First-principles data

[r2SCAN] a-In-Ga-O (cation ratio In:Ga = 1:1), O atom (bonded to 1 In and 2 Ga; 2.90 Å from the defect) at an O vacancy (charge 0; the missing O was bonded to 2 In and 1 Ga; nearest metals Ga at 1.7 Å, In at 1.9 Å, In at 2.0 Å, Ga at 3.7 Å and In at 3.7 Å) (remark: not checked against measurements; a learned potential made the glass; the structure isn't a minimum in HSE06; with the core hole its sign may differ): initial-state O 1s binding-energy shift (relative to its element's mean in the defect-free film) = 0.27 eV, initial-state O 1s binding-energy shift (relative to the same atom without the defect) = 0.03 eV
[r2SCAN] a-In-Zn-O (cation ratio In:Zn = 5:1), O atom (bonded to 3 In; to 4 In without the defect; 3.75 Å from the defect) at interstitial H (charge +1; as a hydroxyl; nearest metals Zn at 2.6 Å, In at 2.7 Å, Zn at 2.8 Å, In at 2.9 Å and In at 3.2 Å) (remark: not checked against measurements; a learned potential made the glass; without the cell's charged background, about 0.2 eV higher per unit of positive charge; with the core hole its sign may differ): initial-state O 1s binding-energy shift (relative to its element's mean in the defect-free film) = -0.23 eV, initial-state O 1s binding-energy shift (relative to the same atom without the defect) = 0.14 eV
[r2SCAN] InGaZnO4 in a low-density amorphous state at 4.75 g/cm³, O atom (bonded to 2 In, 1 Ga and 1 Zn; 3.23 Å from the defect) at an O vacancy (charge 0; the missing O was bonded to 2 Ga and 1 Zn; nearest metals Ga at 2.1 Å, Ga at 2.4 Å, Zn at 2.6 Å, In at 3.6 Å and In at 3.6 Å) (remark: not checked against measurements; a learned potential made the glass; with the core hole its sign may differ): initial-state O 1s binding-energy shift (relative to its element's mean in the defect-free film) = 0.57 eV, initial-state O 1s binding-energy shift (relative to the same atom without the defect) = -0.28 eV
[r2SCAN] amorphous mixed oxide of indium, gallium and zinc in the atomic proportions 2:1:1, O atom (bonded to 2 In and 1 Ga; 2.60 Å from the defect) at an O vacancy holding one H (charge -1; as H on metal; the missing O was bonded to 1 In, 1 Ga and 2 Zn; nearest metals In at 1.8 Å, Zn at 2.0 Å, Zn at 2.3 Å, Ga at 2.7 Å and Ga at 3.5 Å) (remark: not checked against measurements; a learned potential made the glass; it may ionize in a larger cell; metals trap two of the electrons, and in HSE06 such forms are almost never as stable as charge +1; without the cell's charged background, about 0.2 eV higher per unit of positive charge; with the core hole its sign may differ): initial-state O 1s binding-energy shift (relative to its element's mean in the defect-free film) = -0.54 eV, initial-state O 1s binding-energy shift (relative to the same atom without the defect) = -0.05 eV
[r2SCAN] amorphous mixed oxide of indium, gallium and zinc in the atomic proportions 5:1:3, O atom (neighbours In at 2.13 Å (which has 5 O), Zn at 2.14 Å (5 O), In at 2.19 Å (6 O), In at 2.41 Å (6 O); 3.87 Å from the defect) at interstitial H (charge -1; as H on metal; nearest metals In at 2.0 Å, In at 2.1 Å, In at 2.3 Å, Zn at 2.8 Å and Ga at 3.4 Å) (remark: not checked against measurements; a learned potential made the glass; usually not the lowest form at this charge; without the cell's charged background, about 0.2 eV higher per unit of positive charge; with the core hole its sign may differ): initial-state O 1s binding-energy shift (relative to its element's mean in the defect-free film) = -0.36 eV, initial-state O 1s binding-energy shift (relative to the same atom without the defect) = -0.26 eV
[r2SCAN] amorphous In-Ga-Zn oxide (In:Ga:Zn = 2:1:2), O atom (bonded to 1 In, 1 Ga and 1 Zn; 3.52 Å from the defect) at an O vacancy holding two H (charge +2; as one H on metal and a hydroxyl; the missing O was bonded to 2 In and 2 Zn; nearest metals In at 2.2 Å, In at 2.6 Å, Zn at 2.7 Å, Zn at 3.0 Å and In at 3.8 Å) (remark: not checked against measurements; a learned potential made the glass; the structure isn't a minimum in HSE06; without the cell's charged background, about 0.2 eV higher per unit of positive charge; with the core hole its sign may differ): initial-state O 1s binding-energy shift (relative to its element's mean in the defect-free film) = -0.02 eV, initial-state O 1s binding-energy shift (relative to the same atom without the defect) = 0.17 eV
[r2SCAN] amorphous In-Ga-Zn oxide (In:Ga:Zn = 1:3:2), O atom (bonded to 2 Ga and 1 Zn; 2.66 Å from the defect) at an O vacancy holding one H (charge +1; as H on metal; the missing O was bonded to 2 In, 1 Ga and 1 Zn; nearest metals In at 2.1 Å, In at 2.2 Å, Ga at 2.2 Å, Zn at 2.6 Å and Zn at 3.6 Å) (remark: not checked against measurements; a learned potential made the glass; without the cell's charged background, about 0.2 eV higher per unit of positive charge; with the core hole its sign may differ): initial-state O 1s binding-energy shift (relative to its element's mean in the defect-free film) = 0.05 eV, initial-state O 1s binding-energy shift (relative to the same atom without the defect) = 0.37 eV
[r2SCAN] a-In-Zn-O (cation ratio In:Zn = 1:2), O atom (bonded to 1 In and 3 Zn; 3.28 Å from the defect) at an O vacancy holding two H (charge 0; as two H on metals; the missing O was bonded to 4 In; nearest metals In at 2.3 Å, In at 2.6 Å, In at 2.6 Å, In at 2.8 Å and Zn at 3.0 Å) (remark: not checked against measurements; a learned potential made the glass; with the core hole its sign may differ): initial-state O 1s binding-energy shift (relative to its element's mean in the defect-free film) = 0.32 eV, initial-state O 1s binding-energy shift (relative to the same atom without the defect) = 0.00 eV
[r2SCAN] amorphous In2O3, O atom (bonded to 4 In; to 3 In without the defect; 3.17 Å from the defect) at interstitial H (charge -1; as a hydroxyl; nearest metals In at 2.7 Å, In at 2.9 Å, In at 2.9 Å, In at 3.0 Å and In at 3.2 Å) (remark: not checked against measurements; a learned potential made the glass; the structure isn't a minimum in HSE06; it may ionize in a larger cell; metals trap two of the electrons, and in HSE06 such forms are almost never as stable as charge +1; includes a lasting rearrangement of the glass; without the cell's charged background, about 0.2 eV higher per unit of positive charge; with the core hole its sign may differ): initial-state O 1s binding-energy shift (relative to its element's mean in the defect-free film) = 0.25 eV, initial-state O 1s binding-energy shift (relative to the same atom without the defect) = 0.20 eV
[r2SCAN] amorphous In-Ga oxide (In:Ga = 1:5), O atom (bonded to 2 In and 2 Ga; 3.72 Å from the defect) at an O vacancy holding two H (charge +2; as one H on metal and a hydroxyl; the missing O was bonded to 1 In and 3 Ga; nearest metals Ga at 1.9 Å, Ga at 2.2 Å, Ga at 2.3 Å, In at 2.5 Å and Ga at 3.6 Å) (remark: not checked against measurements; a learned potential made the glass; without the cell's charged background, about 0.2 eV higher per unit of positive charge; with the core hole its sign may differ): initial-state O 1s binding-energy shift (relative to its element's mean in the defect-free film) = 0.34 eV, initial-state O 1s binding-energy shift (relative to the same atom without the defect) = 0.45 eV
[r2SCAN] a-In-Ga-O (cation ratio In:Ga = 1:2), O atom (bonded to 1 In and 2 Ga; 3.78 Å from the defect) at an O vacancy holding one H (charge +1; as H on metal; the missing O was bonded to 1 In and 3 Ga; nearest metals Ga at 2.1 Å, Ga at 2.1 Å, In at 2.2 Å, Ga at 2.4 Å and Ga at 3.2 Å) (remark: not checked against measurements; a learned potential made the glass; without the cell's charged background, about 0.2 eV higher per unit of positive charge; with the core hole its sign may differ): initial-state O 1s binding-energy shift (relative to its element's mean in the defect-free film) = -0.12 eV, initial-state O 1s binding-energy shift (relative to the same atom without the defect) = -0.03 eV
[r2SCAN] amorphous mixed oxide of indium, gallium and zinc in the atomic proportions 3:1:2, O atom (bonded to 2 In and 1 Ga; 2.92 Å from the defect) at an O vacancy holding one H (charge +1; as H on metal; the missing O was bonded to 2 In, 1 Ga and 1 Zn; nearest metals Zn at 1.8 Å, In at 2.0 Å, In at 2.1 Å, Ga at 2.8 Å and Ga at 3.5 Å) (remark: not checked against measurements; a learned potential made the glass; without the cell's charged background, about 0.2 eV higher per unit of positive charge; with the core hole its sign may differ): initial-state O 1s binding-energy shift (relative to its element's mean in the defect-free film) = 0.56 eV, initial-state O 1s binding-energy shift (relative to the same atom without the defect) = 0.05 eV
[r2SCAN] amorphous mixed oxide of indium, gallium and zinc in the atomic proportions 4:2:3, O atom (neighbours Ga at 1.81 Å (which has 4 O), Zn at 2.03 Å (4 O), In at 2.04 Å (6 O); 2.33 Å from the defect) at interstitial H (charge -1; as H on metal; nearest metals Zn at 1.6 Å, Zn at 2.0 Å, Ga at 2.5 Å, In at 3.2 Å and In at 3.2 Å) (remark: not checked against measurements; a learned potential made the glass; usually not the lowest form at this charge; without the cell's charged background, about 0.2 eV higher per unit of positive charge; with the core hole its sign may differ): initial-state O 1s binding-energy shift (relative to its element's mean in the defect-free film) = -0.38 eV, initial-state O 1s binding-energy shift (relative to the same atom without the defect) = -0.84 eV
[r2SCAN] amorphous In-Ga oxide (In:Ga = 3:1), O atom (bonded to 2 In and 1 Ga; 3.93 Å from the defect) at interstitial H (charge -1; as a hydroxyl; nearest metals In at 2.4 Å, In at 2.5 Å, In at 2.6 Å, Ga at 2.9 Å and In at 2.9 Å) (remark: not checked against measurements; a learned potential made the glass; it may ionize in a larger cell; metals trap two of the electrons, and in HSE06 such forms are almost never as stable as charge +1; without the cell's charged background, about 0.2 eV higher per unit of positive charge; with the core hole its sign may differ): initial-state O 1s binding-energy shift (relative to its element's mean in the defect-free film) = -0.03 eV, initial-state O 1s binding-energy shift (relative to the same atom without the defect) = -0.06 eV
[r2SCAN] a-In-Zn-O (cation ratio In:Zn = 2:1), O atom (neighbours Zn at 1.88 Å (which has 4 O), In at 2.07 Å (5 O), In at 2.13 Å (5 O); 2.49 Å from the defect) at interstitial H (charge -1; as H on metal; nearest metals Zn at 1.6 Å, In at 2.1 Å, In at 3.1 Å, In at 3.6 Å and Zn at 3.6 Å) (remark: not checked against measurements; a learned potential made the glass; usually not the lowest form at this charge; without the cell's charged background, about 0.2 eV higher per unit of positive charge; with the core hole its sign may differ): initial-state O 1s binding-energy shift (relative to its element's mean in the defect-free film) = -0.38 eV, initial-state O 1s binding-energy shift (relative to the same atom without the defect) = -0.49 eV
[r2SCAN] amorphous In-Ga-Zn oxide (In:Ga:Zn = 1:3:6), O atom (bonded to 1 Ga and 3 Zn; 2.85 Å from the defect) at an O vacancy (charge 0; the missing O was bonded to 1 In, 2 Ga and 1 Zn; nearest metals Ga at 1.7 Å, Ga at 1.7 Å, Zn at 1.8 Å, In at 2.7 Å and Ga at 3.2 Å) (remark: not checked against measurements; a learned potential made the glass; with the core hole its sign may differ): initial-state O 1s binding-energy shift (relative to its element's mean in the defect-free film) = 0.57 eV, initial-state O 1s binding-energy shift (relative to the same atom without the defect) = 0.04 eV